formula	space group	theory	remark	ΔEf [eV per atom]
cubic NaHgPbSb	F-43m	vdW-DF3-opt2	-	-0.2
monoclinic La2AgSi	P21/m	r2SCAN	-	-0.5
trigonal ordered TaW0.5Mo2.5N4	P3m1	PBEsol	-	-0.7
orthorhombic CrPt5	Cmmm	PBEsol	-	-0.2
tetragonal Ti4CoSn	P4/mcc	HSE06	doubtful: it includes the strain energy of another functional's geometry	-0.1
Cd5SeTe4	I-4m2	PBEsol+D3	doubtful: it includes the strain energy of another functional's geometry	-0.3
trigonal Hf3NbAl2C2	P3m1	PBEsol	-	-0.7
rhombohedral Ba2AuCu	R3m	LDA	doubtful: it includes the strain energy of another functional's geometry	-0.3